First-principles data

Sn4As3(10-11) surface in R-3m, t_film = 10.7 Å by DFT (LDA) (remark: doubtful: it includes the strain energy of another functional's geometry) -> surface energy 0.65 J/m2
InMg(101) surface in P4/mmm, t_film = 13.1 Å by PBE+D3(BJ) (remark: doubtful: it includes the strain energy of another functional's geometry) -> surface energy 0.73 J/m2
Al9Ir2(001) surface in P21/c, t_film = 13.1 Å by DFT-r2SCAN (remark: doubtful: it includes the strain energy of another functional's geometry) -> surface energy 1.77 J/m2
ZnMgSe2(10-10) surface in R-3m, t_film = 7.7 Å by DFT-r2SCAN -> surface energy 0.66 J/m2